Simulation summary

Q: What does r2SCAN+U give for CaCrF4 in #140?
A: The ⟨q_Bader⟩(Ca) is 1.70 e, the ⟨q_Bader⟩(Cr) is 1.58 e and the ⟨q_Bader⟩(F) is -0.82 e.

Q: What does r2SCAN+rVV10 give for alpha-Po?
A: The ⟨q_Bader⟩(Po) is 0.00 e.

Task: estimate the r²SCAN result for YNi3Ga2 in #191.
Answer: ⟨q_Bader⟩(Y) 1.71 e, ⟨q_Bader⟩(Ni) -0.56 e and ⟨q_Bader⟩(Ga) -0.02 e

Q: What does r²SCAN give for Sr3ZnGa3 in #12?
A: The ⟨q_Bader⟩(Sr) is 1.29 e, the ⟨q_Bader⟩(Zn) is -0.50 e and the ⟨q_Bader⟩(Ga) is -1.12 e.

Q: What does r²SCAN give for In3O3N in #166?
A: The ⟨q_Bader⟩(In) is 1.82 e, the ⟨q_Bader⟩(O) is -1.31 e and the ⟨q_Bader⟩(N) is -1.53 e.

Task: estimate the r²SCAN result for Y6SbS5 in #12.
Answer: ⟨q_Bader⟩(Y) 1.73 e, ⟨q_Bader⟩(Sb) -1.83 e and ⟨q_Bader⟩(S) -1.71 e

Task: estimate the r²SCAN result for SrPt8P2 in #12.
Answer: ⟨q_Bader⟩(Sr) 1.44 e, ⟨q_Bader⟩(Pt) -0.27 e and ⟨q_Bader⟩(P) 0.35 e

Q: What does r²SCAN give for Nb2InC in R3m?
A: The ⟨q_Bader⟩(Nb) is 1.18 e, the ⟨q_Bader⟩(In) is -0.49 e and the ⟨q_Bader⟩(C) is -1.86 e.

Q: What does r²SCAN give for BaPtAuSn2 in #129?
A: The ⟨q_Bader⟩(Ba) is 1.30 e, the ⟨q_Bader⟩(Pt) is -1.35 e, the ⟨q_Bader⟩(Au) is -0.82 e and the ⟨q_Bader⟩(Sn) is 0.43 e.

Q: What does r²SCAN give for BaLaCu2As2 in #164?
A: The ⟨q_Bader⟩(Ba) is 1.27 e, the ⟨q_Bader⟩(La) is 1.53 e, the ⟨q_Bader⟩(Cu) is -0.20 e and the ⟨q_Bader⟩(As) is -1.20 e.

Task: estimate the r2SCAN+rVV10 result for InTi4Te8 in R3m.
Answer: ⟨q_Bader⟩(In) 0.78 e, ⟨q_Bader⟩(Ti) 1.46 e and ⟨q_Bader⟩(Te) -0.83 e

Task: estimate the r²SCAN result for Ba2Ti7O16 in #148.
Answer: ⟨q_Bader⟩(Ba) 1.55 e, ⟨q_Bader⟩(Ti) 2.34 e and ⟨q_Bader⟩(O) -1.22 e